{"compound": "Au4Zn3In", "space_group": "P4/mmm", "system": "neutral Zn-on-Au antisite, 32-atom cell, from the pure elements", "method": "MACE-MPA-0 (machine-learned potential)", "formation energy [eV]": 0.29}
{"compound": "MgZnSiO4", "space_group": "C2/m", "system": "neutral V_Mg center (site 1 of 2), 28-atom cell, μi = μi(pure element)", "method": "LDA", "remark": "doubtful: it includes the strain energy of another functional's geometry", "formation energy [eV]": 9.02}
{"compound": "MoV3Se8", "space_group": "Pm", "system": "neutral B_i center, 24-atom cell, μi = μi(pure element)", "method": "rVV10", "formation energy [eV]": 1.07}
{"compound": "CsLiCd3O4", "space_group": "Cm", "system": "neutral Cd vacancy (site 3 of 3), 27-atom cell, from the pure elements", "method": "AM05", "remark": "doubtful: it includes the strain energy of another functional's geometry", "formation energy [eV]": 3.84}
{"compound": "K3NaP2O6F2", "space_group": "P-3m1", "system": "neutral Na_K center (6-fold site), 42-atom cell, μi = μi(pure element)", "method": "BEEF-vdW", "remark": "doubtful: it includes the strain energy of another functional's geometry", "formation energy [eV]": 0.36}
{"compound": "ScCoCuSn", "space_group": "F-43m", "system": "neutral V_Co center, 32-atom cell, μi = μi(pure element)", "method": "AM05", "remark": "doubtful: it includes the strain energy of another functional's geometry", "formation energy [eV]": 0.09}
{"compound": "La3Ga3Al", "space_group": "P-1", "system": "neutral Al vacancy, 28-atom cell, from the pure elements", "method": "r2SCAN+D4+SOC", "remark": "doubtful: it includes the strain energy of another functional's geometry", "formation energy [eV]": 1.60}
{"compound": "Ta3Sn", "space_group": "P4/mmm", "system": "neutral Sn_Ta center (site 2 of 2), Ta-rich case, periodic cell with 32 atoms", "method": "r²SCAN", "formation energy [eV]": 0.97}
{"compound": "In2GaAl4P7", "space_group": "Imm2", "system": "neutral Ga_P center (next to 4 Al), 28-atom cell, μi = μi(pure element)", "method": "TM", "remark": "doubtful: it includes the strain energy of another functional's geometry", "formation energy [eV]": 3.52}
{"compound": "Pb4S2SeTe", "space_group": "C2", "system": "neutral Pb_Te center, 32-atom cell, μi = μi(pure element)", "method": "r²SCAN", "formation energy [eV]": 2.50}
{"compound": "TiMo7", "space_group": "P4/mmm", "system": "neutral Mo vacancy (site 3 of 4), 32-atom cell, Mo-rich", "method": "SevenNet-l3i5 (machine-learned potential)", "formation energy [eV]": 3.37}
{"compound": "In7AsSb6", "space_group": "R3m", "system": "neutral V_Sb center (site 4 of 6), 42-atom cell, μi = μi(pure element)", "method": "r²SCAN", "formation energy [eV]": 2.64}
{"compound": "NaLi2LaBi2", "space_group": "C2/m", "system": "neutral V_Bi center, 24-atom cell, μi = μi(pure element)", "method": "BLYP", "remark": "doubtful: it includes the strain energy of another functional's geometry", "formation energy [eV]": 3.25}
{"compound": "HfNi9Si2", "space_group": "P4/mmm", "system": "neutral Ni vacancy (site 2 of 4), 48-atom cell, from the pure elements", "method": "SevenNet-0 (machine-learned potential)", "formation energy [eV]": 0.76}
{"compound": "ScRu2Ge2", "space_group": "I4/mmm", "system": "neutral Ge interstitial, 25-atom cell, from the pure elements", "method": "SG4", "remark": "doubtful: it includes the strain energy of another functional's geometry", "formation energy [eV]": 1.33}
{"compound": "tetragonal yttrium lithium fluoride", "system": "neutral V_Y center, 24-atom cell, μi = μi(pure element)", "method": "r²SCAN", "remark": "doubtful: the cell, or its vacuum, may be too small for this result", "formation energy [eV]": 20.80}
{"compound": "TiRuNiAl", "space_group": "F-43m", "system": "neutral Ni vacancy, 32-atom cell, from the pure elements", "method": "PBEsol", "formation energy [eV]": 1.57}
{"compound": "Sr2Pt4Zn3Al", "space_group": "P-4m2", "system": "neutral V_Zn center (4-fold site), 40-atom cell, μi = μi(pure element)", "method": "r2SCAN+SOC", "remark": "doubtful: it includes the strain energy of another functional's geometry", "formation energy [eV]": 1.60}
{"compound": "Ti3Pt4Si4", "space_group": "C2/m", "system": "neutral Pt_i center, 33-atom cell, μi = μi(pure element)", "method": "AM05", "remark": "doubtful: it includes the strain energy of another functional's geometry", "formation energy [eV]": 0.80}
{"compound": "Al5N4As", "space_group": "Cm", "system": "neutral V_Al center (next to 4 N), 30-atom cell, μi = μi(pure element)", "method": "HSE06", "remark": "doubtful: it includes the strain energy of another functional's geometry", "formation energy [eV]": 6.16}
{"compound": "TiSnSSe3", "space_group": "P3m1", "system": "neutral V_Sn center (next to 6 Se), 36-atom cell, μi = μi(pure element)", "method": "r2SCAN+D3(BJ)", "formation energy [eV]": 4.61}
{"compound": "FeCo6P4", "space_group": "P-6m2", "system": "neutral V_Co center (4-fold site), 33-atom cell, μi = μi(pure element)", "method": "MACE-MPA-0 (machine-learned potential)", "remark": "not the ground state", "formation energy [eV]": 0.99}
{"compound": "CuAsO2", "system": "neutral V_O center in a sheet, 32-atom cell, μi = μi(pure element)", "method": "LDA", "remark": "doubtful: it includes the strain energy of another functional's geometry", "formation energy [eV]": 3.76}
{"compound": "Ta2WSe4Te2", "space_group": "P3m1", "system": "neutral Se vacancy (site 3 of 4), 36-atom cell, from the pure elements", "method": "SevenNet-l3i5 (machine-learned potential)", "remark": "doubtful: it includes the strain energy of another functional's geometry", "formation energy [eV]": 2.43}